Calculated properties

Pt2SeS (P-4m2, tetragonal), hole transport by r²SCAN + spin-orbit coupling (remark: The undoped crystal's own electrons and holes change the coefficient by 10 μV/K or more up to 10¹⁹ per cm³ at 600 K and up to 10²⁰ at 900 K, and the second set's often at heavier doping and lower temperature too. Those values hang on the gap, and on giving electrons and holes the same relaxation time. r2SCAN usually makes a gap too narrow. HSE06 gives these bands a gap of 1.38 eV) → peak relaxation-time-normalized power factor at 300 K 29 ×10¹⁰ W/(m K² s), peak relaxation-time-normalized power factor at 600 K 72 ×10¹⁰ W/(m K² s), peak relaxation-time-normalized power factor at 900 K 110 ×10¹⁰ W/(m K² s)
Ga2MgSiAs4 (I-42m, tetragonal), hole transport by r²SCAN + spin-orbit coupling → peak relaxation-time-normalized power factor at 300 K 9.7 ×10¹⁰ W/(m K² s), peak relaxation-time-normalized power factor at 600 K 35 ×10¹⁰ W/(m K² s), peak relaxation-time-normalized power factor at 900 K 64 ×10¹⁰ W/(m K² s)
Ba2YTaO6 (I4/m), electrons by r²SCAN + spin-orbit coupling → highest power factor normalised by the relaxation time at 300 K with a Seebeck coefficient of magnitude no less than 100 microvolts per K 21 ×10¹⁰ W/(m K² s)
Zn2MgBaF8 (P-1, triclinic), hole transport by HSE06 + spin-orbit coupling → peak relaxation-time-normalized power factor at 300 K 18 ×10¹⁰ W/(m K² s), peak relaxation-time-normalized power factor at 600 K 31 ×10¹⁰ W/(m K² s), peak relaxation-time-normalized power factor at 900 K 34 ×10¹⁰ W/(m K² s)
ZnCu2SiSeS3 (Cm, monoclinic), electrons in the conduction band by HSE06 + spin-orbit coupling → highest power factor normalised by the relaxation time at 300 K with a Seebeck coefficient of magnitude no less than 100 microvolts per K 1.9 ×10¹⁰ W/(m K² s), highest power factor normalised by the relaxation time at 600 K with a Seebeck coefficient of magnitude no less than 100 microvolts per K 6.3 ×10¹⁰ W/(m K² s)
Ba3GeO5 (I4/mcm, tetragonal), hole transport by r²SCAN + spin-orbit coupling → peak relaxation-time-normalized power factor at 300 K 43 ×10¹⁰ W/(m K² s), peak relaxation-time-normalized power factor at 600 K 75 ×10¹⁰ W/(m K² s), peak relaxation-time-normalized power factor at 900 K 87 ×10¹⁰ W/(m K² s)
BaAs2O6 (C2/c), electrons by HSE06 + spin-orbit coupling → peak relaxation-time-normalized power factor at 300 K 2.9 ×10¹⁰ W/(m K² s), peak relaxation-time-normalized power factor at 600 K 7.8 ×10¹⁰ W/(m K² s), peak relaxation-time-normalized power factor at 900 K 13 ×10¹⁰ W/(m K² s)
Bi2Mg2Ca (P-3m1, trigonal), electrons in the conduction band by r²SCAN + spin-orbit coupling (remark: The undoped crystal's own electrons and holes change the coefficient by 10 μV/K or more up to 10¹⁸ per cm³ at 600 K and up to 10¹⁹ at 900 K, and the second set's often at heavier doping and lower temperature too. Those values hang on the gap, and on giving electrons and holes the same relaxation time. r2SCAN usually makes a gap too narrow. HSE06 gives these bands a gap of 0.51 eV) → peak relaxation-time-normalized power factor at 300 K 18 ×10¹⁰ W/(m K² s), peak relaxation-time-normalized power factor at 600 K 51 ×10¹⁰ W/(m K² s), peak relaxation-time-normalized power factor at 900 K 85 ×10¹⁰ W/(m K² s)
Pd2BaSe4 (P2_1/m, monoclinic), hole transport by r²SCAN + spin-orbit coupling (remark: The undoped crystal's own electrons and holes change the coefficient by 10 μV/K or more up to 10¹⁸ per cm³ at 600 K and up to 10¹⁹ at 900 K, and the second set's often at heavier doping and lower temperature too. Those values, of which some even have their sign reversed, hang on the gap, and on giving electrons and holes the same relaxation time. r2SCAN usually makes a gap too narrow. HSE06 gives these bands a gap of 1.09 eV) → highest power factor normalised by the relaxation time at 300 K with a Seebeck coefficient of magnitude no less than 100 microvolts per K 8.9 ×10¹⁰ W/(m K² s)
monoclinic barium orthotitanate, hole transport by HSE06 + spin-orbit coupling → peak relaxation-time-normalized power factor at 300 K 5.5 ×10¹⁰ W/(m K² s), peak relaxation-time-normalized power factor at 600 K 8.3 ×10¹⁰ W/(m K² s), peak relaxation-time-normalized power factor at 900 K 9.1 ×10¹⁰ W/(m K² s)
ScAuCaSe3 (P2_1/m, monoclinic), hole transport by r²SCAN + spin-orbit coupling (remark: The undoped crystal's own electrons and holes change the coefficient by 10 μV/K or more up to 10¹⁹ per cm³ at 300 K, up to 10²⁰ at 600 K and up to 10²⁰ at 900 K, and the second set's often at heavier doping and lower temperature too. Those values hang on the gap, and on giving electrons and holes the same relaxation time. r2SCAN usually makes a gap too narrow. HSE06 gives these bands a gap of 0.18 eV) → peak relaxation-time-normalized power factor at 300 K 5.7 ×10¹⁰ W/(m K² s), peak relaxation-time-normalized power factor at 600 K 7.9 ×10¹⁰ W/(m K² s), peak relaxation-time-normalized power factor at 900 K 7.7 ×10¹⁰ W/(m K² s)
MoWO6 (Amm2, orthorhombic), electrons in the conduction band by HSE06 + spin-orbit coupling → peak relaxation-time-normalized power factor at 300 K 22 ×10¹⁰ W/(m K² s), peak relaxation-time-normalized power factor at 600 K 49 ×10¹⁰ W/(m K² s), peak relaxation-time-normalized power factor at 900 K 75 ×10¹⁰ W/(m K² s)
WCu2O4 (P-1, triclinic), hole transport by HSE06 + spin-orbit coupling (remark: The holes are so heavy that they may hop rather than move in bands, which the calculation assumes) → peak relaxation-time-normalized power factor at 300 K 5.2 ×10¹⁰ W/(m K² s), peak relaxation-time-normalized power factor at 600 K 4.2 ×10¹⁰ W/(m K² s), peak relaxation-time-normalized power factor at 900 K 4.3 ×10¹⁰ W/(m K² s)
terbium formate (R3m, rhombohedral), hole transport by r²SCAN + spin-orbit coupling → peak relaxation-time-normalized power factor at 300 K 50 ×10¹⁰ W/(m K² s), peak relaxation-time-normalized power factor at 600 K 75 ×10¹⁰ W/(m K² s), peak relaxation-time-normalized power factor at 900 K 89 ×10¹⁰ W/(m K² s)
SnMgTeO6 (P321, trigonal), hole transport by HSE06 + spin-orbit coupling (remark: The holes are so heavy that they may hop rather than move in bands, which the calculation assumes) → peak relaxation-time-normalized power factor at 300 K 12 ×10¹⁰ W/(m K² s), peak relaxation-time-normalized power factor at 600 K 12 ×10¹⁰ W/(m K² s), peak relaxation-time-normalized power factor at 900 K 13 ×10¹⁰ W/(m K² s)
CaAl2O7B2 (R-3c, rhombohedral), electrons in the conduction band by r²SCAN + spin-orbit coupling → peak relaxation-time-normalized power factor at 300 K 3.1 ×10¹⁰ W/(m K² s), peak relaxation-time-normalized power factor at 600 K 8.1 ×10¹⁰ W/(m K² s), peak relaxation-time-normalized power factor at 900 K 14 ×10¹⁰ W/(m K² s)
scandium(III) sulfide (P-1, triclinic), hole transport by r²SCAN + spin-orbit coupling → peak relaxation-time-normalized power factor at 300 K 6.7 ×10¹⁰ W/(m K² s), peak relaxation-time-normalized power factor at 600 K 19 ×10¹⁰ W/(m K² s), peak relaxation-time-normalized power factor at 900 K 33 ×10¹⁰ W/(m K² s)
HfTi2Ni2Pd2As4 (Pm), holes by r²SCAN + spin-orbit coupling (remark: The undoped crystal's own electrons and holes change the coefficient by 10 μV/K or more up to 10²⁰ per cm³ at 300 K, up to 10²¹ at 600 K and up to 10²¹ at 900 K, and the second set's often at heavier doping and lower temperature too. Those values, of which some even have their sign reversed, hang on the overlap, and on giving electrons and holes the same relaxation time. r2SCAN can close a real gap. HSE06 gives these bands no gap) → peak relaxation-time-normalized power factor at 300 K 6.9 ×10¹⁰ W/(m K² s), peak relaxation-time-normalized power factor at 600 K 6.0 ×10¹⁰ W/(m K² s), peak relaxation-time-normalized power factor at 900 K 3.2 ×10¹⁰ W/(m K² s)
Sc3IrO6 (R-3), electrons by r²SCAN + spin-orbit coupling → peak relaxation-time-normalized power factor at 300 K 15 ×10¹⁰ W/(m K² s), peak relaxation-time-normalized power factor at 600 K 17 ×10¹⁰ W/(m K² s), peak relaxation-time-normalized power factor at 900 K 16 ×10¹⁰ W/(m K² s)
Rb2Hg2PdBr8 (C2/m), electrons by HSE06 + spin-orbit coupling → peak relaxation-time-normalized power factor at 300 K 15 ×10¹⁰ W/(m K² s), peak relaxation-time-normalized power factor at 600 K 20 ×10¹⁰ W/(m K² s), peak relaxation-time-normalized power factor at 900 K 23 ×10¹⁰ W/(m K² s)
Zn4SeS3 (R3m, rhombohedral), electrons in the conduction band by r²SCAN + spin-orbit coupling → peak relaxation-time-normalized power factor at 300 K 1.7 ×10¹⁰ W/(m K² s), peak relaxation-time-normalized power factor at 600 K 4.7 ×10¹⁰ W/(m K² s), peak relaxation-time-normalized power factor at 900 K 8.4 ×10¹⁰ W/(m K² s)
P4ON6 (Pnnm), electrons by HSE06 + spin-orbit coupling → peak relaxation-time-normalized power factor at 300 K 13 ×10¹⁰ W/(m K² s), peak relaxation-time-normalized power factor at 600 K 31 ×10¹⁰ W/(m K² s), peak relaxation-time-normalized power factor at 900 K 51 ×10¹⁰ W/(m K² s)
iridium(III) selenide (R-3c, rhombohedral), hole transport by HSE06 + spin-orbit coupling → peak relaxation-time-normalized power factor at 300 K 13 ×10¹⁰ W/(m K² s), peak relaxation-time-normalized power factor at 600 K 34 ×10¹⁰ W/(m K² s), peak relaxation-time-normalized power factor at 900 K 53 ×10¹⁰ W/(m K² s)
BaSbF5 (Pbcm, orthorhombic), hole transport by r²SCAN + spin-orbit coupling → peak relaxation-time-normalized power factor at 300 K 5.4 ×10¹⁰ W/(m K² s), peak relaxation-time-normalized power factor at 600 K 9.5 ×10¹⁰ W/(m K² s), peak relaxation-time-normalized power factor at 900 K 12 ×10¹⁰ W/(m K² s)